{"compound": "MgCa11Sr4O16", "space_group": "I4/mmm, no. 139", "method": "r2SCAN0", "net magnetic moment μ [μB per atom]": 0.0}
{"compound": "HfLaN2", "space_group": "R-3m, no. 166", "system": "(10-14)-oriented surface", "method": "the study of adsorption in HSE06 (starting from r2SCAN's structures)", "HSE06 ΔE_ads(H) [eV]": -0.327}